{"compound": "Cr5BS8", "space_group": "F-43m", "method": "r2SCAN", "formation energy per atom [eV per atom]": -0.83}
{"compound": "Ag2BiTeI3", "space_group": "Amm2", "method": "r2SCAN+D4", "formation energy per atom [eV per atom]": -0.31}
{"compound": "Tl3WO3F3", "space_group": "R3", "method": "r2SCAN+rVV10", "formation energy per atom [eV per atom]": -2.09}
{"compound": "iron(II) chloride", "space_group": "Cmc21", "expt.": "FeCl2 (lawrencite, R-3m): formation enthalpy = -341.7 kJ/mol (298.15 K)", "method": "r2SCAN+U", "formation energy per atom [eV per atom]": -1.21}